First-principles data

At the ensemble Monte Carlo (on r²SCAN's valleys corrected by HSE06) level, cadmium diarsenide (I4₁22) shows an electron velocity roll-off from the peak field Ep to 2E_p of 28 %, a peak electron drift velocity of 0.83 10⁷ cm/s, a field strength at which the electron drift velocity rises to 90% of its maximum of 12 kV/cm, an electron drift mobility in the field direction from Monte Carlo simulation of 750 cm² V⁻¹ s⁻¹, an electron peak-velocity field of 16 kV/cm and an electron ⟨v⟩ over the first 50 nm travelled at F = 100 kV/cm of 2.62 10⁷ cm/s. At the ensemble Monte Carlo (on r²SCAN's valleys corrected by HSE06) level, Cd₂ZnTe₃ (Cc) shows an electron velocity roll-off from the peak field Ep to 2E_p of 34 %, a peak electron drift velocity of 1.48 10⁷ cm/s, an average energy per electron in an electric field of 100 kV/cm of 1.196 eV, an electron ⟨v⟩ over the first 50 nm travelled at F = 100 kV/cm of 4.19 10⁷ cm/s and an electron drift velocity under an applied field of 100 kV/cm of 0.46 10⁷ cm/s. At the ensemble Monte Carlo (on r²SCAN's valleys corrected by HSE06) level, chalcopyrite CuAlSe2 (I-42d) shows an electron velocity roll-off from the peak field Ep to 2E_p of 25 %, a peak electron drift velocity of 1.82 10⁷ cm/s, a field strength at which the electron drift velocity rises to 90% of its maximum of 19 kV/cm, an electron drift mobility in the field direction from Monte Carlo simulation of 1400 cm² V⁻¹ s⁻¹, an electron peak-velocity field of 26 kV/cm and an average energy per electron in an electric field of 100 kV/cm of 0.583 eV. At the ensemble Monte Carlo (on r²SCAN's valleys corrected by HSE06) level, stannite Cu₂ZnSiTe₄ shows an electron velocity roll-off from the peak field Ep to 2E_p of 18 %, a peak electron drift velocity of 0.84 10⁷ cm/s, a field strength at which the electron drift velocity rises to 90% of its maximum of 11 kV/cm, an electron drift mobility in the field direction from Monte Carlo simulation of 1000 cm² V⁻¹ s⁻¹, an average energy per electron in an electric field of 20 kV/cm of 0.157 eV and an electron ⟨v⟩ over the first 50 nm travelled at F = 20 kV/cm of 0.98 10⁷ cm/s. At the ensemble Monte Carlo (on r²SCAN's valleys corrected by HSE06) level, magnesium thiogallate (R3̄m) shows an electron velocity roll-off from the peak field Ep to 2E_p of 22 %, a peak electron drift velocity of 1.709 10⁷ cm/s, a field strength at which the electron drift velocity rises to 90% of its maximum of 67 kV/cm, an electron drift mobility in the field direction from Monte Carlo simulation of 360 cm² V⁻¹ s⁻¹, an electron peak-velocity field of 93 kV/cm and an average energy per electron in an electric field of 100 kV/cm of 0.251 eV. At the ensemble Monte Carlo (on r²SCAN's valleys corrected by HSE06) level, orthorhombic germanium selenide shows an electron velocity roll-off from the peak field Ep to 2E_p of 3 %, a peak electron drift velocity of 0.63 10⁷ cm/s, a field strength at which the electron drift velocity rises to 90% of its maximum of 26 kV/cm, an electron drift mobility in the field direction from Monte Carlo simulation of 360 cm² V⁻¹ s⁻¹, an average energy per electron in an electric field of 20 kV/cm of 0.072 eV and an electron ⟨v⟩ over the first 50 nm travelled at F = 20 kV/cm of 0.48 10⁷ cm/s. According to ensemble Monte Carlo (on r²SCAN's valleys corrected by HSE06), BaSrMgAs₂ (Cmc2₁) has an electron velocity roll-off from the peak field Ep to 2E_p of 25 %, a peak electron drift velocity of 1.17 10⁷ cm/s, a field strength at which the electron drift velocity rises to 90% of its maximum of 47 kV/cm, an electron drift mobility in the field direction from Monte Carlo simulation of 240 cm² V⁻¹ s⁻¹, an electron peak-velocity field of 63 kV/cm and an average energy per electron in an electric field of 100 kV/cm of 0.409 eV. At the ensemble Monte Carlo (on r²SCAN's valleys corrected by HSE06) level, Cu₂BeGeS₄ (I4̄2m) shows an electron velocity roll-off from the peak field Ep to 2E_p of 5 %, a peak electron drift velocity of 0.939 10⁷ cm/s, a field strength at which the electron drift velocity rises to 90% of its maximum of 93 kV/cm, an electron drift mobility in the field direction from Monte Carlo simulation of 240 cm² V⁻¹ s⁻¹, an average energy per electron in an electric field of 100 kV/cm of 0.083 eV and an electron ⟨v⟩ over the first 50 nm travelled at F = 100 kV/cm of 0.86 10⁷ cm/s. At the ensemble Monte Carlo (on r²SCAN's valleys corrected by HSE06) level, Ag₂HgSiSe₃S (Cm) (remark: with imaginary phonons left out) shows an electron velocity roll-off from the peak field Ep to 2E_p of 20 %, a peak electron drift velocity of 1.191 10⁷ cm/s, a field strength at which the electron drift velocity rises to 90% of its maximum of 25 kV/cm, an electron drift mobility in the field direction from Monte Carlo simulation of 510 cm² V⁻¹ s⁻¹, an average energy per electron in an electric field of 100 kV/cm of 0.501 eV and an electron ⟨v⟩ over the first 50 nm travelled at F = 100 kV/cm of 2.24 10⁷ cm/s. According to ensemble Monte Carlo (on r²SCAN's valleys corrected by HSE06), Be₂SnGeP₄ (I4̄) (remark: with couplings borrowed from higher states) has an electron velocity roll-off from the peak field Ep to 2E_p of 9 %, a peak electron drift velocity of 1.07 10⁷ cm/s, a field strength at which the electron drift velocity rises to 90% of its maximum of 47 kV/cm, an electron drift mobility in the field direction from Monte Carlo simulation of 510 cm² V⁻¹ s⁻¹, an average energy per electron in an electric field of 100 kV/cm of 0.170 eV and an electron ⟨v⟩ over the first 50 nm travelled at F = 100 kV/cm of 1.19 10⁷ cm/s. At the ensemble Monte Carlo (on r²SCAN's valleys corrected by HSE06) level, LiAlTe2 (I-42d) shows an electron velocity roll-off from the peak field Ep to 2E_p of 13 %, a peak electron drift velocity of 0.66 10⁷ cm/s, a field strength at which the electron drift velocity rises to 90% of its maximum of 82 kV/cm, an electron drift mobility in the field direction from Monte Carlo simulation of 150 cm² V⁻¹ s⁻¹, an average energy per electron in an electric field of 100 kV/cm of 0.109 eV and an electron ⟨v⟩ over the first 50 nm travelled at F = 100 kV/cm of 0.64 10⁷ cm/s. According to ensemble Monte Carlo (on r²SCAN's valleys corrected by HSE06), Cd₃BeS₄ (I4̄2m) has an electron velocity roll-off from the peak field Ep to 2E_p of 32 %, a peak electron drift velocity of 2.00 10⁷ cm/s, a field strength at which the electron drift velocity rises to 90% of its maximum of 69 kV/cm, an electron drift mobility in the field direction from Monte Carlo simulation of 380 cm² V⁻¹ s⁻¹, an electron peak-velocity field of 90 kV/cm and an average energy per electron in an electric field of 100 kV/cm of 0.561 eV. At the ensemble Monte Carlo (on r²SCAN's valleys corrected by HSE06) level, BaMgTe2 (Pnma) shows an electron velocity roll-off from the peak field Ep to 2E_p of 29 %, a peak electron drift velocity of 0.62 10⁷ cm/s, a field strength at which the electron drift velocity rises to 90% of its maximum of 120 kV/cm, an electron drift mobility in the field direction from Monte Carlo simulation of 51 cm² V⁻¹ s⁻¹, an electron peak-velocity field of 150 kV/cm and an average energy per electron in an electric field of 100 kV/cm of 0.085 eV. According to ensemble Monte Carlo (on r²SCAN's valleys corrected by HSE06), BiSnO₂Cl (I4mm) has an electron velocity roll-off from the peak field Ep to 2E_p of 38 %, a peak electron drift velocity of 1.71 10⁷ cm/s, a field strength at which the electron drift velocity rises to 90% of its maximum of 180 kV/cm, an electron drift mobility in the field direction from Monte Carlo simulation of 160 cm² V⁻¹ s⁻¹, an electron peak-velocity field of 250 kV/cm and an average energy per electron in an electric field of 100 kV/cm of 0.063 eV. According to ensemble Monte Carlo (on r²SCAN's valleys corrected by HSE06), Mg₂Zn₃SeS₄ (I4̄m2) has an electron velocity roll-off from the peak field Ep to 2E_p of 31 %, a peak electron drift velocity of 1.79 10⁷ cm/s, a field strength at which the electron drift velocity rises to 90% of its maximum of 72 kV/cm, an electron drift mobility in the field direction from Monte Carlo simulation of 390 cm² V⁻¹ s⁻¹, an electron peak-velocity field of 96 kV/cm and an average energy per electron in an electric field of 100 kV/cm of 0.356 eV. According to ensemble Monte Carlo (on r²SCAN's valleys corrected by HSE06), AgZn₂GaS₄ (I4̄2m) has an electron velocity roll-off from the peak field Ep to 2E_p of 35 %, a peak electron drift velocity of 1.90 10⁷ cm/s, a field strength at which the electron drift velocity rises to 90% of its maximum of 47 kV/cm, an electron drift mobility in the field direction from Monte Carlo simulation of 570 cm² V⁻¹ s⁻¹, an electron peak-velocity field of 62 kV/cm and an average energy per electron in an electric field of 20 kV/cm of 0.052 eV. At the ensemble Monte Carlo (on r²SCAN's valleys corrected by HSE06) level, Cd₂Ge₂AsP₃ (C2) shows an electron velocity roll-off from the peak field Ep to 2E_p of 30 %, a peak electron drift velocity of 2.00 10⁷ cm/s, an electron ⟨v⟩ over the first 50 nm travelled at F = 100 kV/cm of 4.27 10⁷ cm/s and an electron drift velocity under an applied field of 100 kV/cm of 0.67 10⁷ cm/s. According to ensemble Monte Carlo (on r²SCAN's valleys corrected by HSE06), NaGaTe₂ (I4/mcm) (remark: with the atoms held under strain) has an electron velocity roll-off from the peak field Ep to 2E_p of 28 %, a peak electron drift velocity of 1.03 10⁷ cm/s, a field strength at which the electron drift velocity rises to 90% of its maximum of 30 kV/cm, an electron drift mobility in the field direction from Monte Carlo simulation of 310 cm² V⁻¹ s⁻¹, an electron peak-velocity field of 40 kV/cm and an average energy per electron in an electric field of 20 kV/cm of 0.065 eV. According to ensemble Monte Carlo (on r²SCAN's valleys corrected by HSE06), Ca₃GaN₃ (P6₃/m) has an electron velocity roll-off from the peak field Ep to 2E_p of 43 %, a peak electron drift velocity of 2.19 10⁷ cm/s, a field strength at which the electron drift velocity rises to 90% of its maximum of 120 kV/cm, an electron drift mobility in the field direction from Monte Carlo simulation of 450 cm² V⁻¹ s⁻¹, an electron peak-velocity field of 170 kV/cm and an average energy per electron in an electric field of 300 kV/cm of 0.612 eV. According to ensemble Monte Carlo (on r²SCAN's valleys corrected by HSE06), ZrSnO4 (Cmmm) has an electron velocity roll-off from the peak field Ep to 2E_p of 16 %, a peak electron drift velocity of 2.132 10⁷ cm/s, a field strength at which the electron drift velocity rises to 90% of its maximum of 440 kV/cm, an electron drift mobility in the field direction from Monte Carlo simulation of 210 cm² V⁻¹ s⁻¹, an average energy per electron in an electric field of 100 kV/cm of 0.055 eV and an electron ⟨v⟩ over the first 50 nm travelled at F = 100 kV/cm of 1.02 10⁷ cm/s. According to ensemble Monte Carlo (on r²SCAN's valleys corrected by HSE06), CuPt-ordered InGaP2 (R3m) has an electron velocity roll-off from the peak field Ep to 2E_p of 27 %, a peak electron drift velocity of 2.22 10⁷ cm/s, a field strength at which the electron drift velocity rises to 90% of its maximum of 11 kV/cm, an electron drift mobility in the field direction from Monte Carlo simulation of 3900 cm² V⁻¹ s⁻¹, an electron peak-velocity field of 16 kV/cm and an average energy per electron in an electric field of 100 kV/cm of 0.704 eV. At the ensemble Monte Carlo (on r²SCAN's valleys corrected by HSE06) level, Ag2GaBSe4 (I-4) shows an electron velocity roll-off from the peak field Ep to 2E_p of 26 %, a peak electron drift velocity of 1.71 10⁷ cm/s, a field strength at which the electron drift velocity rises to 90% of its maximum of 17 kV/cm, an electron drift mobility in the field direction from Monte Carlo simulation of 1100 cm² V⁻¹ s⁻¹, an electron peak-velocity field of 22 kV/cm and an average energy per electron in an electric field of 100 kV/cm of 0.724 eV. According to ensemble Monte Carlo (on r²SCAN's valleys corrected by HSE06), luzonite Ga3AlAs4 (P-43m) has an electron velocity roll-off from the peak field Ep to 2E_p of 12 %, a peak electron drift velocity of 1.38 10⁷ cm/s, a field strength at which the electron drift velocity rises to 90% of its maximum of 3.9 kV/cm, an electron drift mobility in the field direction from Monte Carlo simulation of 5300 cm² V⁻¹ s⁻¹, an average energy per electron in an electric field of 100 kV/cm of 0.566 eV and an electron ⟨v⟩ over the first 50 nm travelled at F = 100 kV/cm of 3.60 10⁷ cm/s. According to ensemble Monte Carlo (on r²SCAN's valleys corrected by HSE06), wurtz-stannite AgCd₂GaS₄ has an electron velocity roll-off from the peak field Ep to 2E_p of 35 %, a peak electron drift velocity of 1.933 10⁷ cm/s, a field strength at which the electron drift velocity rises to 90% of its maximum of 44 kV/cm, an electron drift mobility in the field direction from Monte Carlo simulation of 530 cm² V⁻¹ s⁻¹, an electron peak-velocity field of 57 kV/cm and an average energy per electron in an electric field of 100 kV/cm of 1.003 eV. According to ensemble Monte Carlo (on r²SCAN's valleys corrected by HSE06), Cu₂ZnSiSe₃S (Cm) has an electron velocity roll-off from the peak field Ep to 2E_p of 14 %, a peak electron drift velocity of 1.48 10⁷ cm/s, a field strength at which the electron drift velocity rises to 90% of its maximum of 19 kV/cm, an electron drift mobility in the field direction from Monte Carlo simulation of 1000 cm² V⁻¹ s⁻¹, an average energy per electron in an electric field of 20 kV/cm of 0.113 eV and an electron ⟨v⟩ over the first 50 nm travelled at F = 20 kV/cm of 1.10 10⁷ cm/s. According to ensemble Monte Carlo (on r²SCAN's valleys corrected by HSE06), K₂MgTe₂ (Ibam) has an electron velocity roll-off from the peak field Ep to 2E_p of 30 %, a peak electron drift velocity of 0.88 10⁷ cm/s, a field strength at which the electron drift velocity rises to 90% of its maximum of 66 kV/cm, an electron drift mobility in the field direction from Monte Carlo simulation of 120 cm² V⁻¹ s⁻¹, an electron peak-velocity field of 84 kV/cm and an average energy per electron in an electric field of 100 kV/cm of 0.387 eV. At the ensemble Monte Carlo (on r²SCAN's valleys corrected by HSE06) level, MgSnP2 (I-42d) shows an electron velocity roll-off from the peak field Ep to 2E_p of 29 %, a peak electron drift velocity of 1.405 10⁷ cm/s, a field strength at which the electron drift velocity rises to 90% of its maximum of 15 kV/cm, an electron drift mobility in the field direction from Monte Carlo simulation of 1400 cm² V⁻¹ s⁻¹, an electron peak-velocity field of 22 kV/cm and an average energy per electron in an electric field of 100 kV/cm of 0.323 eV. At the ensemble Monte Carlo (on r²SCAN's valleys corrected by HSE06) level, BaCa2MgSi2O8 (P-3) shows an electron velocity roll-off from the peak field Ep to 2E_p of 46 %, a peak electron drift velocity of 1.59 10⁷ cm/s, a field strength at which the electron drift velocity rises to 90% of its maximum of 460 kV/cm, an electron drift mobility in the field direction from Monte Carlo simulation of 64 cm² V⁻¹ s⁻¹, an electron peak-velocity field of 620 kV/cm and an average energy per electron in an electric field of 300 kV/cm of 0.068 eV. At the ensemble Monte Carlo (on r²SCAN's valleys corrected by HSE06) level, ZnBeSe₂ (I4̄2d) shows an electron velocity roll-off from the peak field Ep to 2E_p of 13 %, a peak electron drift velocity of 1.32 10⁷ cm/s, a field strength at which the electron drift velocity rises to 90% of its maximum of 67 kV/cm, an electron drift mobility in the field direction from Monte Carlo simulation of 280 cm² V⁻¹ s⁻¹, an average energy per electron in an electric field of 20 kV/cm of 0.045 eV and an electron ⟨v⟩ over the first 50 nm travelled at F = 20 kV/cm of 0.44 10⁷ cm/s. According to ensemble Monte Carlo (on r²SCAN's valleys corrected by HSE06), AgCd₂InS₄ (Cm) has an electron velocity roll-off from the peak field Ep to 2E_p of 27 %, a peak electron drift velocity of 1.83 10⁷ cm/s, a field strength at which the electron drift velocity rises to 90% of its maximum of 37 kV/cm, an electron drift mobility in the field direction from Monte Carlo simulation of 600 cm² V⁻¹ s⁻¹, an electron peak-velocity field of 51 kV/cm and an average energy per electron in an electric field of 100 kV/cm of 0.886 eV. According to ensemble Monte Carlo (on r²SCAN's valleys corrected by HSE06), ordered Ga₀.₂₅Al₀.₇₅N (Pm) has an electron velocity roll-off from the peak field Ep to 2E_p of 26 %, a peak electron drift velocity of 2.67 10⁷ cm/s, a field strength at which the electron drift velocity rises to 90% of its maximum of 240 kV/cm, an electron drift mobility in the field direction from Monte Carlo simulation of 1300 cm² V⁻¹ s⁻¹, an electron peak-velocity field of 370 kV/cm and an average energy per electron in an electric field of 300 kV/cm of 0.239 eV. According to ensemble Monte Carlo (on r²SCAN's valleys corrected by HSE06), defect chalcopyrite zinc indium telluride has an electron velocity roll-off from the peak field Ep to 2E_p of 13 %, a peak electron drift velocity of 0.80 10⁷ cm/s, a field strength at which the electron drift velocity rises to 90% of its maximum of 8.4 kV/cm, an electron drift mobility in the field direction from Monte Carlo simulation of 1100 cm² V⁻¹ s⁻¹, an average energy per electron in an electric field of 100 kV/cm of 0.346 eV and an electron ⟨v⟩ over the first 50 nm travelled at F = 100 kV/cm of 1.13 10⁷ cm/s.